DFT results

- gaseous Si(iPr)F3, name: trifluoro(isopropyl)silane: ωB97M-V//ωB97X-D3(BJ) (remark: not checked against measurements) vertical IE 11.35 eV, first adiabatic ionization energy 10.24 eV
- gaseous GeF2(OH), name: difluoro(hydroxo)germanium: CCSD(T)//ωB97X-D3(BJ) (remark: not checked against measurements) vertical IE 10.48 eV, first adiabatic ionization energy 9.14 eV, electron affinity (vertical) 2.51 eV, AEA 3.34 eV, vertical detachment energy (VDE) of the anion 4.21 eV
- gaseous (CF3)2C=CH2, name: hexafluoroisobutene: B2GP-PLYP-D3(BJ)//ωB97X-D3(BJ) vertical IE 11.94 eV, first adiabatic ionization energy 11.43 eV, AEA 0.36 eV
- gaseous InCl2(SMe), name: dichloro(methanethiolato)indium: ωB97M-V//ωB97X-D3(BJ) (remark: not checked against measurements) vertical IE 9.68 eV, first adiabatic ionization energy 9.19 eV, electron affinity (vertical) 0.61 eV, AEA 1.98 eV, vertical detachment energy (VDE) of the anion 3.16 eV
- gaseous SnMe3(NCO), name: (isocyanato)trimethyltin: ωB97M-V//ωB97X-D3(BJ) (remark: not checked against measurements) vertical IE 9.84 eV, first adiabatic ionization energy 9.19 eV, AEA 0.15 eV, vertical detachment energy (VDE) of the anion 2.04 eV
- gaseous TiCl2(NH2), name: amidodichlorotitanium: CCSD(T)//ωB97X-D3(BJ) (remark: not checked against measurements; a large triples correction) vertical IE 8.17 eV
- gaseous ZnEt(NCO), name: ethyl(isocyanato)zinc: PBE0-D3(BJ)//ωB97X-D3(BJ) (remark: not checked against measurements) vertical IE 10.01 eV, first adiabatic ionization energy 9.47 eV, AEA 0.30 eV, vertical detachment energy (VDE) of the anion 1.35 eV
- gaseous C2N2, name: cyanogen: r²SCAN-D4//ωB97X-D3(BJ) (remark: this method's mean absolute error is over its lab check's limit) vertical IE 13.17 eV, AEA 0.68 eV